DFT results

Formula  Space group  Case  Functional  Remark  Result
CuO₂Br  R-3m  -  MACE-MPA-0 (machine-learned potential)  -  formation energy -0.33 eV/atom
Cu₃VSe₂Te₂  Cmm2  substitutional phosphorus on the tellurium site, site fraction 1/8  DFT-HSE06  -  theoretical max. energy gap near E_F 1.129 eV; theoretical energy separation between the highest filled and lowest empty states 0.000 eV
Mg₂PtPd₃  Cmmm  (100)-oriented surface, 6.0 Å thick  r2SCAN+SOC  -  work function φ 4.54 eV
DyY2PdIn5  Amm2  -  DFT-PBEsol  -  cell volume per atom 23.4 A^3/atom
CoZnSnO₄  Imma  -  SCAN+rVV10  -  largest single-site spin moment (m_max) 2.666 μ_B
Zr5FePt2  Pbam  (100) surface, 7.2 Å film  DFT-PBEsol  -  DOS near E_F (about ±0.2 eV) 0.706 states/eV per atom
Y₃SnTe₂  Immm  -  mBEEF  -  formation energy -1.33 eV/atom
Ti₅Nb₂  C2/c  -  DFT-PBEsol  -  cell volume per atom 17.0 A^3/atom
NaBTiO₄  I-4  substitutional cadmium on the boron site, site fraction 1/5  DFT-r2SCAN  -  cell spin magnetic moment 1 μ_B; largest single-site spin moment (m_max) 0.059 μ_B
Ca3Mg6SbP2As3  P31m  -  GLLB-SC  -  electron effective mass m* 0.41 m_0
wakefieldite (yttrium orthovanadate)  -  substitutional bromine on the oxygen site, site fraction 1/24  DFT-r2SCAN  -  cell spin magnetic moment 1.002 μ_B; largest single-site spin moment (m_max) 0.886 μ_B
Hf₃Co₂Au₃  P-62m  (10-10)-oriented surface, 6.0 Å thick  DFT-PBEsol  -  work function φ 3.98 eV
Cu₂Ni₃Sn₂  Cm  -  MACE-MPA-0 (machine-learned potential)  without LO-TO splitting  ω_max(Γ) 260 1/cm
ScSiSe₃  R-3  -  HSE12  -  theoretical direct band gap 2.458 eV; directional harmonic mean hole mass ⟨1/m_h*⟩⁻¹ 1.757 m_0
Cs₂AgVS₄  Fddd  (010)-oriented surface, 7.0 Å thick  DFT (LDA)  doubtful: it includes the strain energy of another functional's geometry  γ_surf 0.22 J m-2
CaAuBiSe₃  P2₁/m  (010)-oriented surface, 8.1 Å thick  DFT-HSE06  -  VBM depth below vacuum 5.47 eV